First-principles data

short-circuited Pt/o-Hf0.5Zr0.5O2/Pt heterostructure (polar Pca2_1 phase, all layers (111)-oriented), 6 cation planes thick, ordered alloy, fcc Pt strained to fit the film, abrupt single-domain model, polarization counted from cubic fluorite, polarized from bottom to top, with one O vacancy just under cation plane 6 from the bottom (by its place in the cubic fluorite), on a site that is fourfold in the bulk, one per 45 Å², neutral cell by RPBE on r²SCAN+rVV10 geometries (remark: not checked against measurements; an electrode reconstructed; includes a slide or shear of the stack; includes the electrode's rearranging) -> uncorrected vacancy formation energy referenced to O2 at 0 K 4.24 eV
short-circuited Ru(0001)/ZrO2(111)/Ru(0001) capacitor with a polar Pca2_1 film, 6 cation planes thick, hcp Ru strained to fit the film, abrupt single-domain model, polarization counted from cubic fluorite, polarized from bottom to top, with one O vacancy just above cation plane 4 from the bottom (by its place in the cubic fluorite), on a site that is threefold in the bulk, one per 46 Å², neutral cell by RPBE on r²SCAN+rVV10 geometries (remark: not checked against measurements; an energy is sensitive to spin) -> uncorrected vacancy formation energy referenced to O2 at 0 K 5.42 eV
wurtzite Al0.67Sc0.33N(0001) thin-film capacitor with its top and bottom Al(111) electrodes shorted together, 8 cation planes thick, ordered alloy with zigzag chains of the rarer cation, fcc Al strained to fit the film, abrupt single-domain model, polarized from bottom to top, with one N vacancy in the layer of cation plane 2 from the bottom, one per 55 Å², neutral cell by PBEsol on r²SCAN+rVV10 geometries (remark: not checked against measurements; an electrode reconstructed) -> uncorrected vacancy formation energy referenced to N2 at 0 K 3.97 eV
wurtzite Al0.67Sc0.33N(0001) thin-film capacitor with its top and bottom Pt(111) electrodes shorted together, 8 cation planes thick, ordered alloy with zigzag chains of the rarer cation, fcc Pt strained to fit the film, abrupt single-domain model, polarized from bottom to top, with one N vacancy in the layer of cation plane 2 from the bottom, one per 55 Å², neutral cell by RPBE on r²SCAN+rVV10 geometries (remark: not checked against measurements) -> uncorrected vacancy formation energy referenced to N2 at 0 K 2.60 eV